Calculated properties

Within r2SCAN, BaCaAuN (space group Cmcm, no. 63) is found to have a nearest neighbours (Ca–N) of 2.44 Å, a nearest neighbours (Ba–N) of 2.71 Å and a nearest neighbours (Au–Au) of 2.99 Å.

MgIn2Ga (space group P4/mmm, no. 123) was studied in r2SCAN, where its nearest neighbours (In–In) equals 3.15 Å and its nearest neighbours (Mg–Ga) equals 3.15 Å.

Th2Mn2Ge2C (space group C2/m, no. 12) was studied in r2SCAN, where its nearest neighbours (Mn–C) equals 1.94 Å, its nearest neighbours (Mn–Ge) equals 2.51 Å and its nearest neighbours (Th–C) equals 2.68 Å.

Within r2SCAN, NbMnB2 (space group Pnma, no. 62) is found to have a nearest neighbours (B–B) of 1.81 Å, a nearest neighbours (Mn–B) of 2.08 Å and a nearest neighbours (Nb–B) of 2.42 Å.

Within r2SCAN+rVV10, Li2SrCeCl8 (space group P2/m, no. 10) is found to have a nearest neighbours (Li–Cl) of 2.37 Å, a nearest neighbours (Ce–Cl) of 2.57 Å and a nearest neighbours (Sr–Cl) of 2.80 Å.

NbMoSe5 (space group P21/m, no. 11) was studied in r2SCAN+rVV10, where its nearest neighbours (Se–Se) equals 2.34 Å, its nearest neighbours (Mo–Se) equals 2.48 Å and its nearest neighbours (Nb–Se) equals 2.63 Å.

Within r2SCAN, Ca2PuHfN4 (space group P2/m) is found to have a nearest neighbours (Hf–N) of 2.24 Å, a nearest neighbours (Pu–N) of 2.33 Å and a nearest neighbours (Ca–N) of 2.49 Å.

Within r2SCAN+rVV10, Pt2VS6 (space group P-1, no. 2) is found to have a nearest neighbours (V–S) of 2.24 Å and a nearest neighbours (Pt–S) of 2.36 Å.

Hf2ZrSb (space group Cmcm, no. 63) was studied in r2SCAN, where its nearest neighbours (Hf–Sb) equals 2.89 Å and its nearest neighbours (Zr–Sb) equals 2.97 Å.

FeNi12Si3 (space group P4/mmm) was studied in r2SCAN, where its nearest neighbours (Ni–Ni) equals 2.44 Å, its nearest neighbours (Ni–Si) equals 2.45 Å and its nearest neighbours (Fe–Ni) equals 2.46 Å.

Within r2SCAN, Ba2PdAmO6 (space group Fm-3m, no. 225) is found to have a nearest neighbours (Pd–O) of 2.03 Å, a nearest neighbours (Am–O) of 2.15 Å and a nearest neighbours (Ba–O) of 2.96 Å.

Within r2SCAN, TmTiO3Cl (space group C2/m, no. 12) is found to have a nearest neighbours (Ti–O) of 1.84 Å, a nearest neighbours (Tm–O) of 2.13 Å and a nearest neighbours (Tm–Cl) of 2.77 Å.

Within r2SCAN, Ca3InO (space group Pm-3m, no. 221) is found to have a nearest neighbours (Ca–O) of 2.43 Å and a nearest neighbours (Ca–In) of 3.44 Å.

Ni4Co2PdSe12 (space group C2/m) was studied in r2SCAN+rVV10, where its nearest neighbours (Co–Se) equals 2.32 Å, its nearest neighbours (Ni–Se) equals 2.32 Å and its nearest neighbours (Pd–Se) equals 2.45 Å.

HgGaF6 (space group P-1, no. 2) was studied in r2SCAN, where its nearest neighbours (Ga–F) equals 1.81 Å and its nearest neighbours (Hg–F) equals 2.09 Å.

Ca2InBiSb (space group P21/m, no. 11) was studied in r2SCAN+rVV10, where its nearest neighbours (In–Sb) equals 2.83 Å, its nearest neighbours (Ca–In) equals 3.13 Å, its nearest neighbours (Ca–Sb) equals 3.14 Å and its nearest neighbours (In–Bi) equals 3.31 Å.

Within r2SCAN, Sc5HfCu6 (space group Cmmm, no. 65) is found to have a nearest neighbours (Hf–Cu) of 2.74 Å and a nearest neighbours (Sc–Cu) of 2.76 Å.

Na2MnHfTe4 (space group P2/m, no. 10) was studied in r2SCAN+rVV10, where its nearest neighbours (Hf–Te) equals 2.89 Å, its nearest neighbours (Mn–Te) equals 2.89 Å and its nearest neighbours (Na–Te) equals 3.14 Å.

Within r2SCAN+rVV10, C24H24B2O6 (space group P-1, no. 2) is found to have a nearest neighbours (C–H) of 1.08 Å, a nearest neighbours (C–O) of 1.35 Å, a nearest neighbours (C–C) of 1.38 Å and a nearest neighbours (B–O) of 1.39 Å.

Within r2SCAN+rVV10, NbRuTe2 (space group P21/c, no. 14) is found to have a nearest neighbours (Ru–Ru) of 2.55 Å, a nearest neighbours (Ru–Te) of 2.61 Å and a nearest neighbours (Ru–Nb) of 2.66 Å.

Within r2SCAN, SrIr2GeSi (space group I4mm, no. 107) is found to have a nearest neighbours (Ir–Si) of 2.37 Å, a nearest neighbours (Ir–Ge) of 2.48 Å and a nearest neighbours (Sr–Ge) of 3.24 Å.

Within r2SCAN+rVV10, RbCuS (space group Pnma, no. 62) is found to have a nearest neighbours (Cu–S) of 2.14 Å and a nearest neighbours (Rb–S) of 3.26 Å.

Within r2SCAN, Ti4CSb (space group C2/c, no. 15) is found to have a nearest neighbours (Ti–C) of 2.05 Å and a nearest neighbours (Ti–Sb) of 2.83 Å.

PtIn2 (space group C2/m, no. 12) was studied in r2SCAN, where its nearest neighbours (Pt–In) equals 2.74 Å.